heavily doped InP (F-43m) with 3.7% substitution of P by S ([S] = 7.3×10²⁰ cm⁻³), ordered doping with neutral centers, lattice parameters constrained to undoped r2SCAN+rVV10 values, excluding spin-orbit coupling by HSE06 on r2SCAN geometries (remark: not checked against measurements) → valence-band shift ΔE_v relative to the undoped crystal, aligned at the host cores -0.070 eV, VBM spectral weight 97 %, S contribution to the valence band maximum 1.1 %, host-core-aligned shift of the conduction band minimum (CBM) with doping -0.193 eV, remaining spectral weight at the bottom of the conduction band 91 %, S character at the bottom of the conduction band 3.5 %
CO2 on CO-precovered Rh(111) (9.9 CO/nm²), periodic surface cell of 1.01 square nanometres by rev-vdW-DF2 → maximum O–C bond distance in the adsorbate 1.18 angstrom
amorphous oxide with a metal composition of In:Ga:Zn = 2:1:3, Zn atom (bonded to 4 O; 2.39 Å from the defect) at an O vacancy (charge 0; the missing O was bonded to 1 In, 1 Ga and 2 Zn; nearest metals Zn at 1.7 Å, In at 1.7 Å, Ga at 2.0 Å, Zn at 2.4 Å and Zn at 3.5 Å) by HSE06 on r2SCAN geometries (remark: such values missed their lab check; a learned potential made the glass; it may ionize in a larger cell; includes a lasting rearrangement of the glass; the sign means little, as η is near 1) → nuclear quadrupole coupling constant C_Q of ⁶⁷Zn -17.1 MHz
F in place of one Al atom 2.8 Å below the Al-terminated RuAl(100) surface by rev-vdW-DF2 (remark: this method missed its lab check on pure metals) → substitutional formation energy E_f (μ_F from gaseous HF minus 1/2 H2, μ_Al from bulk solid Al) 5.51 eV, segregation energy ΔE_seg referenced to a like site 5.8 Å beneath the surface (negative values favour this site) -0.22 eV
SrHfO3 perovskite (1 Al replacing Hf, 1 H interstitial, 8-f.u. cell), lowest-energy configuration found, zero stress, space group P1, pseudocubic axes with a ≤ b ≤ c by PBEsol on r2SCAN+rVV10 geometries (remark: not checked against measurements) → mean Born effective charge Z*_aa of H 1.27 e, mean H BEC along b 0.33 e, mean Born effective charge Z*_cc of H 0.30 e
(2×1)-reconstructed Si0.5Ge0.5(100) surface with each dimer atom capped by a single H, band of the Hf-Si stretch of Si bonded to three Ge and Hf (mixed with the motion of the slab's own bonds; Hf-Cl stretch of Cl bonded to Hf; one mode per cell) at the reacting site after the step Si-H* + HfCl4 → Si-HfCl3* + HCl, slab model with a cell area of 1.2 nm² by rev-vdW-DF2 (remark: one random arrangement of the alloy; the product may have lower forms) → average interatomic distance in the bonds that stretch 2.642 angstrom
α-cristobalite SiO2(101) with a single-silanol surface concentration of 4.9 × 10¹⁴ cm⁻², reaction O-H* + SiH3(NSi2H6) → O-SiH2(NSi2H6)* + H2 (first ligand exchange), computational cell spanning 1.63 nm^2 by transition-state theory on RPBE//r2SCAN+rVV10 (remark: r2SCAN+rVV10 missed its lab check on barriers) → log10(r/s⁻¹) per free site from the gas at 1 Torr and 100 °C -25.6, log10(r/s⁻¹) per free site from the gas at 1 Torr and 200 °C -20.3, log10(r/s⁻¹) per free site from the gas at 1 Torr and 300 °C -16.8, log10(r/s⁻¹) per free site from the gas at 1 Torr and 400 °C -14.3
pristine (0001) face of the α polymorph of Al2O3, ordered monolayer of the amine C4H11N (R-NH2 → RNH2*, R = butyl), surface density 2.56 molecules per nm², 1 in each cell by rev-vdW-DF2 → N_gauche in the tails 0 per cell, number of adsorbate–surface bonds averaged over the molecules 1 per molecule, N(molecule)–Al(surface) bond length 1.98 angstrom
wurtzite GaN with Li on 8.33% of the cation sites and Si on 16.7% of the cation sites, stress-free, one quasi-random Ga36Si8Li4N48 cell by r2SCAN+rVV10 → ECN(Ga) 3.9, average bond length of Ga 1.934 angstrom, ECN(Si) 3.9, average bond length of Si 1.770 angstrom, ECN(Li) 3.8, average bond length of Li 1.992 angstrom
Ca-substituted polar orthorhombic HfO2 with Ca on 3.12% of cation sites and 1.56% of the O sites vacant to compensate it, (001)-oriented film, ε = -3% (biaxial), one Hf31CaO63 special quasirandom structure, monodomain, x1 along the long cell axis, x3 along P referenced to fluorite by PBEsol (remark: not checked against measurements) → C44 91 GPa, C55 98 GPa, C66 142 GPa
TiN(110)/FE-Hf0.5Zr0.5O2(001) (Pca2_1)/TiN(110) junction at zero bias (short circuit), 8 cation layers, ordered alloy, rock-salt TiN strained to match the film, abrupt interfaces, single domain, polarization referenced to cubic fluorite by r2SCAN+rVV10 (remark: not checked against measurements) → electric field across the film thickness (negative when opposing the polarisation) -6.3 MV/cm
gas-phase dissociative electron attachment e⁻ + Mg(NEtMe)(OH) → Mg(NEtMe) + OH⁻ by PBE0-D3(BJ)//ωB97X-D3(BJ) (remark: not checked against measurements) → E_th (thermochemical, 0 K) 2.87 eV
nickel monoaluminide (Pm-3m, cubic), Pt on the Al site by PBEsol on r2SCAN geometries (remark: not checked against measurements) → solution energy of Pt relative to bulk Pt and bulk Al 0.69 eV
reaction NH3* → NH2* + H* on Ru(0001) precovered with 0.6 cymene per nm², 1.59 nm² cell, cymene: p-cymene by rev-vdW-DF2 (remark: this method missed its lab check on clean surfaces' barriers; the clean surface's cell may differ in width) → change in transition-state energy from the clean surface, with both energies relative to the gas 0.22 eV
O vacancy in amorphous In–Ga–Zn–O with a cation ratio In:Ga:Zn of 5:1:6, Fermi energy at E_C, chemical potential set by ½O2 by DD-PBE0 (remark: a learned potential made the glass; not checked against measurements) → standard deviation over samples of the lowest formation energy among all sites, charge +2 0.36 eV, standard deviation over samples of the lowest formation energy among all sites, charge 0 0.20 eV
am-InGaZnO4, O atom (bonded to 2 Ga and 2 Zn at 1.96 to 2.09 Å), defect-free, melt-quenched sample 6 by r2SCAN (remark: such values missed their lab check; a learned potential made the glass) → ¹⁷O NMR quadrupolar coupling parameter C_Q 4.00 MHz, quadrupolar asymmetry parameter η_Q 0.41